* SrCaRuH6 [F-43m]: WC (remark: doubtful: it includes the strain energy of another functional's geometry) E_mix (ref. Sr2RuH6 and Ca2RuH6, both Fm-3m) 10.88 meV/atom